Simulation summary

Calculations on nickel atom replacing rhodium at the Σ3 [11̄0](111) symmetric tilt grain boundary in RhAl of CsCl type (solute coverage of one atom per 0.61 nm²) with PBEsol (remark: not checked against measurements; the fracture surfaces are metastable) yield a Rice-Wang strengthening energy per solute atom (positive = strengthening, negative = embrittling), solute in its most stable site on either fracture surface of -0.62 eV.
Calculations on interstitial B at the coincidence interface of NiAl(110) with bcc Ta(110) (interfacial solute density of one atom per 0.70 nm², 2:3 surface cells in coincidence at 0°, tantalum layer strained by 0.1% and 0.1%) with r2SCAN (remark: this method missed its lab check; an idealized interface, with no sites tried inside the Ta; the conductor would break within itself first) yield a Rice-Wang ΔW_sep per solute, solute retained on the cleaved NiAl surface (< 0 embrittling) of 1.83 eV and a W_sep(segregated) − W_sep(clean) per unit area, solute on the NiAl fracture surface of 0.42 J m⁻².
Calculations on Zr at the [12̄10](101̄1) STGB in hcp Ru (tilt axis [12̄10], boundary plane (101̄1)) (solute coverage of one atom per 0.66 nm²) with PBEsol (remark: only its sign in r2SCAN was checked against measurements) yield a Rice-Wang change in work of separation per solute atom, solute left in its as-cleaved position (negative if embrittling) of -0.68 eV.
With r2SCAN, we obtain for O in an interstitial site at the (101̄2) twin boundary of WC-structured TaN (solute coverage of one atom per 0.69 nm²) (remark: not checked against measurements) a Rice-Wang strengthening energy per solute atom (positive = strengthening, negative = embrittling), solute in its most stable site on either fracture surface of -2.24 eV, a solute-induced change in work of separation, with the solute at its most stable site on either fracture surface of -0.52 J m⁻² and a surface segregation energy from an interstitial site in bulk TaN, solute at its most stable site on either fracture surface (negative if bound) of -5.55 eV.
With PBEsol, we obtain for interstitial C at the coincidence interface of C54 TiSi2(001) with bcc Ta(110) (1 solute atom per 1.18 nm², 6:15 surface cell match, 10.7° rotation, Ta strained by 1.6% and 0.2%, a < b < c setting) (remark: the same calculation in r2SCAN missed its lab check; an idealized interface, with no sites tried inside the Ta; the conductor would break within itself first) a Rice-Wang change in work of separation per solute atom, solute on the Ta fracture surface (negative if embrittling) of -0.16 eV.
Calculations on Ti at the coincidence interface of Ru(0001) with β-Si3N4(0001) (one solute atom per 1.58 nm², matched at 25:3 surface cells, rotated by 30°, Si3N4 strained by 2.6% and 2.6%) with RPBE (remark: the same calculation in r2SCAN missed its lab check; an idealized interface, with no sites tried inside the Si3N4) yield a Rice-Wang change in work of separation per solute atom, solute on the Ru fracture surface (negative if embrittling) of 0.61 eV.
With PBEsol, we obtain for the Ti_Ni substitutional defect at the (011) twin boundary in MnP-type NiSi (solute coverage of one atom per 0.66 nm²) (remark: not checked against measurements) a Rice-Wang change in work of separation per solute atom, solute left in its as-cleaved position (negative if embrittling) of -0.49 eV.
With RPBE, we obtain for S at the Σ9 (221)[1-10] symmetric tilt grain boundary in fcc Ag (one solute atom per 0.76 nm²) (remark: only its sign in r2SCAN was checked against measurements) a Rice-Wang strengthening energy per solute atom (positive = strengthening, negative = embrittling), solute in its most stable site on either fracture surface of -0.81 eV.
Calculations on oxygen at the coincidence-lattice interface between the (001) faces of W and TiN (interfacial solute density of one atom per 0.80 nm², 8:9 surface cells in coincidence at 45°, TiN side strained by -0.2% and -0.2%) with PBEsol (remark: the same calculation in r2SCAN missed its lab check; an idealized interface, with no sites tried inside the TiN) yield a Rice-Wang ΔW_sep per solute, solute retained on the cleaved TiN surface (< 0 embrittling) of 0.36 eV.
Calculations on iron solute at the Σ3[11̄0](111) symmetrical tilt grain boundary in body-centered cubic molybdenum (solute coverage of one atom per 0.69 nm²) with PBEsol (remark: only its sign in r2SCAN was checked against measurements) yield a Rice-Wang strengthening energy per solute atom (positive = strengthening, negative = embrittling), solute in its most stable site on either fracture surface of 0.59 eV.
With RPBE, we obtain for H at the Ir(111)/TiN(001) coincidence interface (interfacial solute density of one atom per 1.02 nm², 16:11 surface cells in coincidence at 4.3°, TiN side strained by 3.6% and 0.3%) (remark: the same calculation in r2SCAN missed its lab check; an idealized interface, with no sites tried inside the TiN) a Rice-Wang ΔW_sep per solute, solute retained on the cleaved TiN surface (< 0 embrittling) of 0.10 eV.
With r2SCAN, we obtain for interstitial H at the metastable form of the coincidence interface of Al-terminated θ-CuAl2(001) with Ta-terminated WC-type TaN(0001) (one solute atom per 1.08 nm², matched at 3:15 surface cells, rotated by 15°, TaN strained by 0.1% and -3.7%) (remark: this method missed its lab check; an idealized interface, with no sites tried inside the TaN; the clean interface may be only metastable; the fracture surfaces are metastable; the host has moments that may be an artifact; the conductor would break within itself first) a Rice-Wang ΔW_sep per solute, solute retained on the cleaved CuAl₂ surface (< 0 embrittling) of -0.25 eV and a W_sep(segregated) − W_sep(clean) per unit area, solute on the CuAl₂ fracture surface of -0.04 J m⁻².
With r2SCAN, we obtain for Ta-doped Σ3 (111)[11̄0] symmetric tilt grain boundary of fcc Cu (solute coverage of one atom per 0.66 nm²) (remark: only its sign was checked against measurements) a Rice-Wang strengthening energy per solute atom (positive = strengthening, negative = embrittling), solute in its most stable site on either fracture surface of -0.02 eV and a solute-induced change in work of separation, with the solute at its most stable site on either fracture surface of 0.00 J m⁻².
Calculations on substitutional Mn on Ti sites at the (011) twin boundary of C54-TiSi₂ (boundary solute density of one atom per 1.13 nm², a, b and c assigned from shortest to longest axis) with PBEsol (remark: not checked against measurements) yield a Rice-Wang strengthening energy per solute atom (positive = strengthening, negative = embrittling), solute in its most stable site on either fracture surface of -0.63 eV.
Calculations on Zn_Al at the (101)[010] symmetric tilt grain boundary in θ-CuAl₂ (solute coverage of one atom per 0.92 nm²) with r2SCAN (remark: not checked against measurements; a lower structure of the clean boundary exists) yield a Rice-Wang strengthening energy per solute atom (positive = strengthening, negative = embrittling), solute in its most stable site on either fracture surface of 0.09 eV, a solute-induced change in work of separation, with the solute at its most stable site on either fracture surface of 0.02 J m⁻² and an E_seg^FS (substitutional in bulk CuAl₂ → lowest-energy site on either fracture surface, negative = bound) of -0.13 eV.
With PBEsol, we obtain for hydrogen at the coincidence-lattice interface of rhodium (111) with the (0001) face of β-phase Si₃N₄ (interfacial solute density of one atom per 1.56 nm², 25:3 surface cells in coincidence at 30°, Si₃N₄ side strained by 2% and 2%) (remark: the same calculation in r2SCAN missed its lab check; an idealized interface, with no sites tried inside the Si3N4) a Rice-Wang change in work of separation per solute atom, solute on the Rh fracture surface (negative if embrittling) of -0.19 eV.
With r2SCAN, we obtain for interstitial O at the Σ9 (221)[1-10] symmetric tilt grain boundary in fluorite CoSi2 (solute coverage of one atom per 1.27 nm²) (remark: not checked against measurements) a Rice-Wang strengthening energy per solute atom (positive = strengthening, negative = embrittling), solute in its most stable site on either fracture surface of -1.39 eV, a solute-induced change in work of separation, with the solute at its most stable site on either fracture surface of -0.18 J m⁻² and a surface segregation energy from an interstitial site in bulk CoSi₂, solute at its most stable site on either fracture surface (negative if bound) of -2.57 eV.
Calculations on platinum at the coincidence-lattice interface between the (001) faces of Mo and TiN (interfacial solute density of one atom per 0.79 nm², 8:9 surface cells in coincidence at 45°, TiN side strained by -0.7% and -0.7%) with PBEsol (remark: the same calculation in r2SCAN missed its lab check; an idealized interface, with no sites tried inside the TiN) yield a Rice-Wang change in work of separation per solute atom, solute on the Mo fracture surface (negative if embrittling) of 0.89 eV.
Calculations on N at the coincidence interface of Ir(111) with N-terminated wurtzite AlN(000-1) (interfacial solute density of one atom per 0.77 nm², 4:3 surface cells in coincidence at 30°, AlN side strained by 1% and 1%) with RPBE (remark: the same calculation in r2SCAN missed its lab check; an idealized interface, with no sites tried inside the AlN) yield a Rice-Wang change in work of separation per solute atom, solute on the Ir fracture surface (negative if embrittling) of -2.71 eV.
Calculations on manganese at the Σ5 (001) twist grain boundary in face-centered cubic iridium (solute coverage of one atom per 0.74 nm²) with RPBE (remark: only its sign in r2SCAN was checked against measurements) yield a Rice-Wang change in work of separation per solute atom, solute left in its as-cleaved position (negative if embrittling) of -0.02 eV.
Calculations on Si at the coincidence interface of Cu(111) with bcc Ta(110) (one solute atom per 0.78 nm², matched at 14:10 surface cells, rotated by 10.2°, Ta strained by 3.1% and -2.7%) with RPBE (remark: the same calculation in r2SCAN missed its lab check; an idealized interface, with no sites tried inside the Ta; the conductor would break within itself first) yield a Rice-Wang change in work of separation per solute atom, solute on the Cu fracture surface (negative if embrittling) of 0.08 eV.
With RPBE, we obtain for sulfur on W sites in the tetragonal WSi₂(110) / Ti-terminated TiN(111) coincidence interface (interfacial solute density of one atom per 0.71 nm², 4:9 surface cells in coincidence at 0.2°, TiN side strained by 1.2% and 0.4%) (remark: the same calculation in r2SCAN missed its lab check; an idealized interface, with no sites tried inside the TiN; the conductor would break within itself first) a Rice-Wang ΔW_sep per solute, solute retained on the cleaved TiN surface (< 0 embrittling) of -4.11 eV.
Calculations on interstitial O at the coincidence interface of RhAl(110) with O-terminated α-quartz SiO2(0001) (one solute atom per 1.25 nm², matched at 10:6 surface cells, rotated by 0°, SiO2 strained by 0.9% and -1.1%) with PBEsol (remark: the same calculation in r2SCAN missed its lab check; an idealized interface, with no sites tried inside the SiO2; the partner has distorted; the conductor would break within itself first; the fracture surfaces are metastable; the bare oxygen-rich face may have a lower form) yield a Rice-Wang ΔW_sep per solute, solute retained on the cleaved RhAl surface (< 0 embrittling) of -0.92 eV.
Calculations on Ag at the Cu(111)/TaN(0001) coincidence interface with Ta-terminated WC-type TaN (interfacial solute density of one atom per 0.66 nm², 4:3 surface cells in coincidence at 30°, TaN side strained by -0.6% and -0.6%) with PBEsol (remark: the same calculation in r2SCAN missed its lab check; an idealized interface, with no sites tried inside the TaN; the conductor would break within itself first) yield a Rice-Wang change in work of separation per solute atom, solute on the Cu fracture surface (negative if embrittling) of -0.52 eV.